| Formula | Case | Method | Remark | Initial-state Y 3d binding-energy shift from the perfect crystal (one atom 2.8 Å from the defect's centre) [eV] | Initial-state Y 3d binding-energy shift from the perfect crystal (one atom 2.9 Å from the defect's centre) [eV] | Initial-state Y 3d binding-energy shift from the perfect crystal (one atom 3.2 Å from the defect's centre) [eV] | Initial-state Y 3d binding-energy shift from the perfect crystal (one atom 3.5 Å from the defect's centre) [eV] | Initial-state Y 3d binding-energy shift from the perfect crystal (one atom 3.9 Å from the defect's centre, the lower in value of 2 sorts there) [eV] | Initial-state Y 3d binding-energy shift from the perfect crystal (one atom 3.9 Å from the defect's centre, the higher in value of 2 sorts there) [eV] |
|---|---|---|---|---|---|---|---|---|---|
| cubic Y2O3 | substitutional Zr impurity at the Y site complexed with an O vacancy, q = -1, 6-fold coordinated Y site, host Y–O bond lengths 2.25–2.33 Å | r²SCAN | such values missed their lab check, which had only other elements; the ground state's spin is unsure | -0.14 | -0.10 | -0.17 | -0.14 | -0.29 | -0.12 |